| Formula | Symmetry | Case | expt. | Theory | Remark | Computed VBM–CBM gap [eV] |
|---|---|---|---|---|---|---|
| Bi₂O₂Se | I4/mmm, #139 | ε_[100] = +0.5%, uniaxial | - | HSE06 | - | 1.03 |
| PdGeS₃ | C2/m, #12 | - | - | LDA | - | 1.01 |
| anti-B-sesquioxide-type Mg₃N₂ | C2/m, #12 | - | Mg3N2 (anti-bixbyite, Ia-3): band gap = 2.8 eV | HSE06 | - | 2.69 |
| Ti₃AuN (titanium gold nitride) | Pm3̄m, #221 | +1% equibiaxial strain in (001) | - | HISS | - | 0.00 |
| La₂InTe (lanthanum indium telluride) | Cmcm, #63 | - | - | HSE06 | - | 0.00 |
| HgIn4P4Se | R3m | - | - | HISS | - | 1.49 |
| ZrNbSe₄ (zirconium niobium selenide) | I4̄m2, #119 | ε_[001] = -1.5%, uniaxial | - | TASK | - | 0.00 |
| CdAl4P4Te | R3m | - | - | vdW-DF-cx | - | 0.18 |
| CdMg2S2Se | R3m | at 2 GPa | - | HISS | - | 3.11 |
| In₅AlP₅As | P3m1, #156 | - | - | HSE06 | - | 1.29 |
| BaAl₂Po₄ | I422, #97 | - | - | DD-r2SCANH | - | 1.95 |
| ordered Rb₀.₇₅K₀.₂₅I | Cmmm, #65 | -1% equibiaxial strain in (001) | - | HSE06 | - | 4.85 |
| In₃Ga₂AlAs₆ (indium gallium aluminum arsenide) | C222, #21 | - | - | WC | doubtful: the gap is so narrow that the bands may be crossed or inverted | 0.13 |
| Cd₂C (cadmium carbide) | Fm3̄m, #225 | - | - | HSE06 | - | 0.00 |
| Sr₃Al₂As₄ (strontium aluminum arsenide) | C2/c, #15 | under 1.5 GPa pressure | - | r2SCAN+D3(BJ) | - | 1.45 |
| Hf3TaO | Pm-3m | - | - | OFR2 | - | 0.00 |